At the r2SCAN+rVV10 level, ThGeTe₄ [Cmc2₁, orthorhombic] shows an average volume per atom of 34 Å3/atom. According to r2SCAN+rVV10, LiLu₂Sb₃ [P6₃/mmc, hexagonal] has a magnetic moment of 0.0 μ_B/atom. According to r2SCAN+U, uvarovite (Ca₃Cr₂Si₃O₁₂) has a theoretical E_gap of 3.8 eV. According to DFT (PBE), LaHf3TaO10 [Cm] has a magnetic moment of 0.0 μ_B/atom. At the r2SCAN meta-GGA level, Cs₂Na₂HfTe₄ [C222, orthorhombic] shows a high-frequency dielectric constant ε∞ (r2SCAN) of 3.98. According to r2SCAN meta-GGA, KMnBe3As3 [P4mm] has an average volume per atom of 18 Å3/atom. According to r2SCAN+rVV10, Th2AsTeCl3 [Cmcm] has a magnetic moment of 0.0 μ_B/atom. At the r2SCAN+rVV10 level, K₂Bi₃ [Fmmm, orthorhombic] shows an average volume per atom of 39 Å3/atom. According to r2SCAN meta-GGA, Tl₂CrNbCl₆ [C2/m, monoclinic] has a density ρ of 4.85 g/cm³, an energy relative to competing phases of 92 meV per atom and an E_coh per atom of 3.46 eV per atom. At the PBEsol, Reuss's bound at 300 K level, Rb₂PtC₂ [P3̄m1, trigonal] shows a Reuss-averaged bulk modulus at 300 K (PBEsol) of 24.7 GPa. At the r2SCAN meta-GGA level, MnNiAs2 [P-3m1] shows a B0 of 86 GPa. At the r2SCAN+U level, Mo₂O₃ [Pbcn, orthorhombic] shows an average volume per atom of 12 Å3/atom.